First-principles data

DFT-r2SCAN gives Sr2ZnGeSi2 in P63/mmc a (ρλ)_max (worst transport axis) of 140 ×10⁻¹⁶ Ω m².

r2SCAN+rVV10 gives Ba2Ge2Bi in Cmmm a (ρλ)_max (worst transport axis) of 43.0 ×10⁻¹⁶ Ω m².

DFT-r2SCAN predicts that TaIrSi in Pnma has a n(Ta 5d) per atom summed over filled states of 4.1, an occupied Ta 5d band centre relative to EF of -3.12 eV, a n(Ir 5d) per atom summed over filled states of 8.0, an occupied Ir 5d band centre relative to EF of -4.07 eV, a n(Si 3p) per atom summed over filled states of 2.9 and an occupied Si 3p band centre relative to EF of -4.98 eV.

r2SCAN+rVV10 predicts that CsK3Tl2Cl6 in C2/m has a me* along b of 0.71 mₑ, a me* (16° from [101]) of 1.1 mₑ and a me* (26° from [10−1]) of 2.7 mₑ.

DFT-r2SCAN gives Mg2Pd4Pt2B in I4/mmm a Pd 4d projected DOS at the Fermi level (states/eV per Pd atom) of 0.29, a Pt 5d projected DOS at the Fermi level (states/eV per Pt atom) of 0.44 and a B 2p projected DOS at the Fermi level (states/eV per B atom) of 0.20.

DFT-r2SCAN predicts that Y2Au4InAl3 in P-4m2 has a calculated band gap of 0.00 eV.

DFT-r2SCAN gives CsThMo2O8Cl in P21/c a magnitude of CQ(Th) of 2030 MHz, a maximum thorium nuclear quadrupole resonance (NQR) frequency of 578 MHz, a chlorine electric field gradient (Vzz) of 3.25 ×10²¹ V/m², an electric field gradient asymmetry η at the chlorine nucleus of 0.44, a magnitude of CQ(Cl) of 6.43 MHz and a maximum chlorine nuclear quadrupole resonance (NQR) frequency of 3.31 MHz.

DFT-r2SCAN predicts that ThOS in P4/nmm has a B/G of 2.10, a P-wave velocity VP of 5.20 km/s, a sound velocity vT (shear mode) of 2.80 km/s, an average elastic wave velocity vm of 3.13 km/s, a Debye temperature of 357 K and a κL,min of 0.88 W/(m·K).

r2SCAN shifted to the HSE06 gap predicts that Ta2RhIrSn2 in Pm has a refractive index n for 589 nm light polarised almost normal to the a–b plane of 5.09, a 589 nm refractive index along an indicatrix axis inclined at 8° to a of 5.10 and a n (E ∥ b, λ = 589 nm) of 5.10.

r2SCAN+rVV10 predicts that C14H9N3O3 in P21 has an energy above hull (E_hull) of 372 meV per atom, a cohesion energy of 5.28 eV per atom and a density ρ of 1.56 g/cm3.

DFT-r2SCAN predicts that K2InGaO4 in I-4 has an atomic volume of 16.4 Å³ per atom.

DFT-r2SCAN gives HfTaCN in R3m a bulk modulus of 298 GPa.

r2SCAN+rVV10 predicts that UHfS4 in Imma has a net magnetization of 0.15 T and a spin polarisation at the Fermi level of 100 %.

DFT-r2SCAN predicts that Ra2CmTaO6 in Fm-3m has a dNN(Ta–O) of 2.00 Å, a Cm–O nearest-neighbor distance of 2.33 Å and a dNN(Ra–O) of 3.07 Å.

DFT-r2SCAN predicts that Zr3TiAl8 in R3m has a n(Zr 4d) per atom summed over filled states of 3.2, an occupied Zr 4d band centre relative to EF of -1.80 eV, a n(Ti 3d) per atom summed over filled states of 2.9, an occupied Ti 3d band centre relative to EF of -1.25 eV, a n(Al 3p) per atom summed over filled states of 2.3 and an occupied Al 3p band centre relative to EF of -3.83 eV.

DFT-r2SCAN predicts that LaY15Sc4 in P4/mmm has a n(Sc 3d) per atom summed over filled states of 1.6 and an occupied Sc 3d band centre relative to EF of -0.83 eV.

r2SCAN+rVV10 predicts that Cs2MnSnS4 in Fddd has an average Bader charge of Cs of 0.83 e, an average Bader charge of Mn of 1.16 e, an average Bader charge of Sn of 1.51 e and an average Bader charge of S of -1.08 e.

DFT-r2SCAN predicts that La2CuAu in Pmc21 has a R(450 nm) of 46 %, a R(550 nm) of 57 %, a R(633 nm) of 63 % and a R(650 nm) of 64 %.

DFT-r2SCAN gives TiAgAl in Imma an absorptive part of the interband relative permittivity at 0.5 eV of 54, an absorptive part of the interband relative permittivity at 0.75 eV of 46, an absorptive part of the interband relative permittivity at 1 eV of 37, an absorptive part of the interband relative permittivity at 1.25 eV of 26, an absorptive part of the interband relative permittivity at 1.5 eV of 23 and an absorptive part of the interband relative permittivity at 2 eV of 16.

DFT-r2SCAN gives PtSe in P42/m a selenium electric field gradient (Vzz) of -7.80 ×10²¹ V/m² and an electric field gradient asymmetry η at the selenium nucleus of 0.24.

DFT-r2SCAN predicts that Ti6PdSb2 in P-62m has a calculated Eg (with SOC) of 0.00 eV.

r2SCAN+U predicts that RbTl2NpF8 in I-4m2 has an E_f of -2.96 eV per atom.

DFT-r2SCAN predicts that Ba2Pd8As in Amm2 has an E_f of -0.56 eV per atom.

DFT-HSE06 predicts that C30H32N2O8 in P-1 has a calculated band gap of 3.06 eV.